Computed values

## orthorhombic La$_{4}$PtSe$_{3}$ [Cmmm], +1% uniaxial strain along [010], other dimensions held
DFT (r2SCAN) results
DOS near E$_{F}$ (about ±0.2 eV): 0.658 states/eV per atom
strain energy E$_{s}$: 0.989 meV per atom
applied uniaxial stress (σ > 0 for tension): 1.123 GPa

## cubic TiRhCu$_{4}$ [F$\bar{4}$3m]
hybrid DFT (HSE06) results
DOS near E$_{F}$ (about ±0.2 eV): 0.527 states/eV per atom

## tetragonal LaRuAuGa$_{2}$ [P4/nmm]
optPBE-vdW results
DOS near E$_{F}$ (about ±0.2 eV): 0.792 states/eV per atom

## CoNi2Pd [P4/mmm], +1% biaxial strain in the (001) plane
DFT (PBEsol) results
DOS near E$_{F}$ (about ±0.2 eV): 1.150 states/eV per atom
average Fermi velocity: 2.988 10⁵ m/s
spin polarization P close to the Fermi level: -66.85 %
max. atomic spin moment m$_{s}$: 1.778 μ_B
spin-orbit-induced magnetic anisotropy energy (positive for an easy axis): -0.039 meV per atom
volumetric magnetocrystalline anisotropy K$_{mc}$ (positive for easy axis, negative for easy plane): -0.543 MJ/m³

## BAl3SbAs3 [P3m1]
r2SCAN+D3(BJ) results
DOS near E$_{F}$ (about ±0.2 eV): 0.062 states/eV per atom

## GeS [Imma]
vdW-DF-cx results
DOS near E$_{F}$ (about ±0.2 eV): 0.096 states/eV per atom

## tetragonal Sc$_{2}$FeAl$_{4}$Sn$_{2}$ [I4/mmm]
TM results
DOS near E$_{F}$ (about ±0.2 eV): 0.340 states/eV per atom

## tetragonal MoRu$_{2}$Ni [P4/mmm], +0.8% uniaxial strain along [100]
OFR2 results
DOS near E$_{F}$ (about ±0.2 eV): 0.671 states/eV per atom
average Fermi velocity: 4.549 10⁵ m/s

## tetragonal BaPd$_{2}$Si$_{2}$ [P4/nmm]
MS-B86bl results
DOS near E$_{F}$ (about ±0.2 eV): 0.486 states/eV per atom

## monoclinic Sn$_{2}$Si$_{4}$GeC [Pm]
revTPSS results
DOS near E$_{F}$ (about ±0.2 eV): 0.117 states/eV per atom

## Nb$_{2}$GaC MAX phase [P6$_{3}$/mmc], +0.8% uniaxial strain along [11-20]
hybrid DFT (HSE06) results
DOS near E$_{F}$ (about ±0.2 eV): 0.347 states/eV per atom
strain energy E$_{s}$: 0.916 meV per atom
applied uniaxial stress (σ > 0 for tension): 2.037 GPa

## PtCuPTe2 [Cmc21]
DFT (r2SCAN) results
DOS near E$_{F}$ (about ±0.2 eV): 0.210 states/eV per atom